Computed values

According to r2SCAN, V2TaZrGe2 (#99) has a mean Bader basin volume (Zr) of 14.2 Å³, a mean Bader basin volume (Ta) of 17.7 Å³, a mean Bader basin volume (V) of 11.9 Å³ and a mean Bader basin volume (Ge) of 20.1 Å³.
According to r2SCAN, Sr2Li3C6O6N6F (#176) has a mean Bader basin volume (Li) of 3.3 Å³, a mean Bader basin volume (Sr) of 16.3 Å³, a mean Bader basin volume (C) of 3.9 Å³, a mean Bader basin volume (O) of 14.9 Å³, a mean Bader basin volume (N) of 13.0 Å³ and a mean Bader basin volume (F) of 13.7 Å³.
At the r2SCAN level, YSc5In3 (P63/mcm) shows a mean Bader basin volume (Y) of 18.9 Å³, a mean Bader basin volume (Sc) of 14.9 Å³ and a mean Bader basin volume (In) of 40.8 Å³.
At the r2SCAN level, MgHf2Zn6 (P6/mmm) shows a mean Bader basin volume (Mg) of 6.4 Å³, a mean Bader basin volume (Hf) of 15.7 Å³ and a mean Bader basin volume (Zn) of 18.5 Å³.
According to r2SCAN, Pd9V2Sb (#123) has a mean Bader basin volume (V) of 10.3 Å³, a mean Bader basin volume (Pd) of 16.0 Å³ and a mean Bader basin volume (Sb) of 17.0 Å³.
At the r2SCAN+U level, NiP2O6 (C2/c) shows a mean Bader basin volume (Ni) of 8.7 Å³, a mean Bader basin volume (P) of 2.8 Å³ and a mean Bader basin volume (O) of 14.2 Å³.
According to r2SCAN, SnRhCoZr (#216) has a mean Bader basin volume (Zr) of 13.2 Å³, a mean Bader basin volume (Co) of 14.2 Å³, a mean Bader basin volume (Rh) of 19.8 Å³ and a mean Bader basin volume (Sn) of 18.6 Å³.
According to r2SCAN+rVV10, Bi6IrRh (#12) has a mean Bader basin volume (Rh) of 20.6 Å³, a mean Bader basin volume (Ir) of 23.7 Å³ and a mean Bader basin volume (Bi) of 30.0 Å³.
At the r2SCAN+U level, KAgNpBr6 (P-31c) shows a mean Bader basin volume (K) of 23.0 Å³, a mean Bader basin volume (Ag) of 20.5 Å³, a mean Bader basin volume (Np) of 19.6 Å³ and a mean Bader basin volume (Br) of 41.6 Å³.
According to r2SCAN, ZnHf5Sb3 (#193) has a mean Bader basin volume (Hf) of 16.1 Å³, a mean Bader basin volume (Zn) of 18.5 Å³ and a mean Bader basin volume (Sb) of 27.8 Å³.
According to r2SCAN, KCe2N3 (P63/mmc) has a mean Bader basin volume (K) of 20.6 Å³, a mean Bader basin volume (Ce) of 17.3 Å³ and a mean Bader basin volume (N) of 16.7 Å³.
According to r2SCAN, Zr3AlN2 (#194) has a mean Bader basin volume (Al) of 23.4 Å³, a mean Bader basin volume (Zr) of 13.7 Å³ and a mean Bader basin volume (N) of 12.4 Å³.
According to r2SCAN+rVV10, Rb3U3VS8 (R-3m) has a mean Bader basin volume (Rb) of 27.9 Å³, a mean Bader basin volume (U) of 20.2 Å³, a mean Bader basin volume (V) of 12.1 Å³ and a mean Bader basin volume (S) of 31.3 Å³.
According to r2SCAN, Hf3Zr2 (Cmcm) has a mean Bader basin volume (Hf) of 24.4 Å³ and a mean Bader basin volume (Zr) of 20.4 Å³.
According to r2SCAN+rVV10, Cd3GeBr8 (#166) has a mean Bader basin volume (Cd) of 16.9 Å³, a mean Bader basin volume (Ge) of 17.5 Å³ and a mean Bader basin volume (Br) of 34.7 Å³.
At the r2SCAN level, Al2Ti6O (#225) shows a mean Bader basin volume (Ti) of 13.4 Å³, a mean Bader basin volume (Al) of 22.3 Å³ and a mean Bader basin volume (O) of 10.2 Å³.
At the r2SCAN+U+rVV10 level, VCaTlCl6 (#149) shows a mean Bader basin volume (Tl) of 32.6 Å³, a mean Bader basin volume (Ca) of 13.2 Å³, a mean Bader basin volume (V) of 9.4 Å³ and a mean Bader basin volume (Cl) of 32.8 Å³.
At the r2SCAN level, Cd3K5F12 (#189) shows a mean Bader basin volume (K) of 18.5 Å³, a mean Bader basin volume (Cd) of 14.4 Å³ and a mean Bader basin volume (F) of 16.0 Å³.
According to r2SCAN, Rh5Ti6Ge (#71) has a mean Bader basin volume (Ti) of 10.0 Å³, a mean Bader basin volume (Rh) of 19.8 Å³ and a mean Bader basin volume (Ge) of 18.7 Å³.
At the r2SCAN level, Au2VTa2 (#139) shows a mean Bader basin volume (Ta) of 16.3 Å³, a mean Bader basin volume (V) of 12.0 Å³ and a mean Bader basin volume (Au) of 19.4 Å³.
At the r2SCAN+U level, PuLi2Cs3Br9 (#164) shows a mean Bader basin volume (Cs) of 40.6 Å³, a mean Bader basin volume (Li) of 4.1 Å³, a mean Bader basin volume (Pu) of 19.0 Å³ and a mean Bader basin volume (Br) of 41.6 Å³.
At the r2SCAN level, RhMgCa4 (#15) shows a mean Bader basin volume (Ca) of 20.2 Å³, a mean Bader basin volume (Mg) of 66.2 Å³ and a mean Bader basin volume (Rh) of 41.6 Å³.
At the r2SCAN level, BaSr2Ga2Si2 (Immm) shows a mean Bader basin volume (Ba) of 27.9 Å³, a mean Bader basin volume (Sr) of 22.2 Å³, a mean Bader basin volume (Ga) of 24.7 Å³ and a mean Bader basin volume (Si) of 38.0 Å³.
At the r2SCAN level, NiSc6Si2 (#189) shows a mean Bader basin volume (Sc) of 13.4 Å³, a mean Bader basin volume (Ni) of 32.1 Å³ and a mean Bader basin volume (Si) of 33.0 Å³.